Crystal, Space group, Case, Method, Remark, Result
cubic cobalt (Co), "Fm-3m, cubic", "Cu_Co + C_i defect complex, 108-site cell, d_pair = 1.93 Å, 4 host neighbors in common, CN(C–Co) = 5", RPBE on rescaled r²SCAN geometries, not checked against measurements, binding energy Eb (positive values indicate an attractive interaction) -0.257 eV
clean Si(111)-(2×2) adatom–rest-atom surface, -, "S atom (in C2H5S; bonded to C, and to Si of the surface) of reacted EtSH (split into C2H5S (on Si) and H (on Si)), adsorbed at an areal density of 0.65/nm²", r²SCAN ΔSCF on r²SCAN+rVV10 geometries, "its lab check passed, but had no case like this; the real surface's full reconstruction is left out; other products may be lower", "S 2p3/2 binding energy (referenced to the vacuum level of the adsorbate-free surface, calibrated to one measured line) 166.76 eV"
Ru, P63/mmc, "randomly placed Mo atoms on Ru sites, 6.2 per 100 lattice sites, atoms at rest, averaged over directions", PBEsol + Kubo-Greenwood, -, electrical resistivity in the T → 0 limit 7.1 μΩ·cm; residual resistivity per unit defect concentration 1.1 μΩ cm per % of sites
Al2O3-on-Al0.25Ga0.75N heterostructure with (0001) substrate orientation, -, Al atom (bonded to 3 N at 1.87 to 1.89 Å and 1 S at 2.24 Å; bonded to the added S; 1.7 Å into the Al0.25Ga0.75N from the interface at the N face (000-1) of Al0.25Ga0.75N) at an N dangling bond (backed by two Ga and one Al) with S in place of the N (charge 0; 0.6 Å into the Al0.25Ga0.75N from the interface at the N face (000-1) of Al0.25Ga0.75N) in a stack, HSE06 ΔSCF, atoms' shifts narrowly missed their lab check; one small model of the interface; the glass has partly ordered; the frozen core made Al's shifts 12% off in test molecules, Al 2p CLS vs. the same atom with the defect absent 0.04 eV
luzonite Ga3AlAs4, P-43m, "Y on Al's site, an ordered alloy", DD-RSH-CAM, -, "nearest-neighbour Y–As distance, charge state 0 2.72 Å; yttrium displacement from the lattice site in the 0 charge state 0.04 Å"
gas-phase dissociative ionization e⁻ + AuMe(PF3) → Au(PF3) + CH3⁺ + 2 e⁻, -, -, CCSD(T)//ωB97X-D3(BJ), not checked against measurements, reaction threshold energy from thermochemistry at 0 K 13.15 eV
Si vacancy with added 2 H near the interface of SiO2 on the polar faces of 4H-SiC, -, "0.7 Å from the SiO2/4H-SiC(0001) Si-face interface (interface 1), on the 4H-SiC side", hybrid DFT (HSE06), one site in one model; the passivant doesn't stay bonded at the defect; the defect moves or rebonds away from this site; its depth differs with its charge, integrated spin density in charge state +2 0.00 μ_B
amorphous In-Ga oxide (In:Ga = 1:5), -, "O atom (bonded to 3 Ga; 3.61 Å from the defect) at an O vacancy (charge 0; the missing O was bonded to 1 In and 2 Ga; nearest metals In at 1.8 Å, Ga at 1.8 Å, Ga at 3.0 Å, Ga at 3.1 Å and Ga at 3.5 Å)", LAK on r²SCAN geometries, such values missed their lab check; a learned potential made the glass, C_Q(¹⁷O) 5.15 MHz